First-principles data

Pd2In (space group Pnma, no. 62) by RPBE + Boltzmann transport (remark: the same calculation in r2SCAN missed its lab check) -> electron mean free path in the a direction at 295 K, as the ρλ product over the electron-phonon resistivity 8.57 nm, electron mean free path λ along b at 295 K, from the ρλ product and the phonon-limited resistivity 9.98 nm, electron mean free path λ along c at 295 K, from the ρλ product and the phonon-limited resistivity 12.6 nm, electron mean free path along [100], weighted by contribution to the current, at 295 K 10.2 nm, current-weighted average electronic mean free path in the b direction at 295 K 11.4 nm, current-weighted electron mean free path along the c axis at 295 K 14.5 nm